Computed values

At the r2SCAN+rVV10 level, the reaction Hf(NMe2)4 → C8H23HfN4* + H* (by C-H scission; Hf(NMe2)4 = tetrakis(dimethylamido)hafnium) at a full inhibitor layer of thiophene (bound by thiophene → C4H4S*; 2.7 per nm²), less one molecule per cell, on bare (110) face of tungsten (1.48 nm² surface unit cell) shows a reacting C-H distance at the transition state of 1.68 Å, a reacting H-W distance at the transition state of 1.82 Å and a reacting C-W distance at the transition state of 2.60 Å. At the r2SCAN+rVV10 level, the reaction Hf(OtBu)4 → C16H35HfO4* + H* (by C-H scission; Hf(OtBu)4 = tetrakis(tert-butoxo)hafnium) at a full inhibitor layer of 3-hexyne (bound by hexyne → C6H9* + ½ H2; 2.7 per nm²), less one molecule per cell, on bare Cu(111) (1.48 nm² cell) (remark: the inhibitors move aside, over an unknown barrier) shows a reacting C-H distance at the transition state of 1.75 Å, a reacting H-Cu distance at the transition state of 1.61 Å and a reacting C-Cu distance at the transition state of 2.20 Å.